Calculated properties

| Compound | System | Method | Remark | Result |
|---|---|---|---|---|
| methylated a-SiO2 (SiOCH model) with 2.8 Si-CH3 and 1.4 OH per nm² | reaction [C8H17O3P]H* + RuO4 → [C8H17O3P]ORuO2(OH)* at a full inhibitor layer of octylphosphonic acid (bound by OctPO3H2 + OH* → PC8H18O3* + H2O; 0.7 per nm²), 1.45 nm² cell | HSE06-D3(BJ)//r²SCAN+rVV10 | not checked against measurements; its electronic state is in doubt; one patch of a glass that a learned potential made; the slab may have a lower form | apparent barrier (transition state vs. separated reactants) 0.53 eV; activation barrier from the adsorbed state 1.02 eV |
| clean (100) surface of TiN | reaction [C2H5O]* + Ru(EtCp)2 → EtCp* + [C2H5O]Ru(EtCp) (Ru(EtCp)2 = bis(ethylcyclopentadienyl)ruthenium) at a full inhibitor layer of ethanol (bound by EtOH → C2H5O* + ½ H2; 6.7 per nm²), less one molecule per cell,, 1.78 nm² cell | optB88-vdW//r²SCAN+rVV10 | not checked against measurements; a lower path may exist; from a constrained structure, not a true saddle | apparent barrier (transition state vs. separated reactants) 5.22 eV |